Calculated properties

We ran PBE+D3(BJ) on Y4S3Te3 [R3m] (on the lattice of Bi4S3Te3) and found that its mean distance to the nearest neighbour is 2.883 Å and its mean distance from the Y site to its 6 nearest neighbours is 2.911 Å.
When Al4Cu2Ni3Pt [P3m1, trigonal] (+1% biaxial strain in the (10-10) plane, other dimensions held) is calculated with PBEsol, the mean distance to the nearest neighbour is 2.405 Å, the shortest distance from Pt to its first shell of neighbours is 2.537 Å and the longest distance from Pt to its first shell of neighbours is 2.791 Å.